DFT results

A neutral Cl interstitial in double perovskite Cs2NaLaCl6 (30-site supercell) was studied in GGA-PBEsol (remark: doubtful: the cell's symmetry or starting geometry may have kept it from a lower structure), where its largest spin moment on one atom equals 0.367 μB.
CrMoF6 (R-3) was studied in GAM, where its largest spin moment on one atom equals 3.082 μB.
A (100)-oriented surface of TiMnO4 (I-4m2) (t_film = 5.6 Å) was studied in PBEsol+SOC, where its largest spin moment on one atom equals 2.667 μB and its largest orbital moment on one atom, in size equals 0.024 μB.
A (100)-oriented slab of Cs2MoOF5 (approx. thickness: 10 Å, orientation: {110} (parent cubic basis)) was studied in r2SCAN meta-GGA, where its largest spin moment on one atom equals 0.534 μB.